InGa2Al3Sb6 (space group P3m1) (-1% biaxial strain in the (11-20) plane) was studied in AM05, where its mean atomic volume equals 29.7 Å^3/atom.